calcium fluoride [C2/m] / r2SCAN / computed Eg (direct) 7.58 eV; vs observed: CaF2 (fluorite, Fm-3m): smallest direct gap 11.7 eV (single crystal, Γ15-Γ1 interband transition, above exciton peak, reflection spectra)